Computed values

TASK predicts that a Si dangling bond (backed by three C) with added SH near the interface of SiO2 on the polar faces of 4H-SiC (model 3) (0.7 Å into the 4H-SiC from interface 1, the Si face, (0001), of 4H-SiC against SiO2) (remark: one site in one model; one charge is only metastable; a lower structure may be missing; the carrier is trapped on other atoms nearby; its depth differs with its charge; the same calculation in HSE06 missed its lab check) has a (0/-1) charge transition level above the VBM of 4H-SiC of 3.17 eV.